compound	system	method	remark	result
Ru(0001) surface with a 1/4 ML p(2×2) oxygen adlayer in hcp hollow sites	Hf atom (in C13H17HfO; bonded to O and 10 C, and to O of the surface) of reacted Hf(MeCp)2Me(OMe) (split into C13H17HfO (on O) and CH3 (on Ru)), θ = 0.57 nm⁻²	r²SCAN on r²SCAN+rVV10 geometries	other products may be lower	ground-state QTAIM charge of Hf 2.31 e; q_Bader(Hf) with the core hole (hole charge included) 2.21 e; extra electrons in the adsorbate's Bader volumes with the core hole relative to the ground state (overestimate of charge transfer) 0.62
clean m-HfO2(001)	surface Hf atom (bonded to 6 O; 0.9 Å below the adsorbate-free surface's top heavy atom) beside intact adsorbed SiF4, θ = 0.95 nm⁻²	r²SCAN on r²SCAN+rVV10 geometries	the surface is metastable, as it has a lower form; at best metastable, as a reacted form is lower; a bond of the surface opens	ground-state QTAIM charge of Hf 2.65 e; q_Bader(Hf) with the core hole (hole charge included) 2.79 e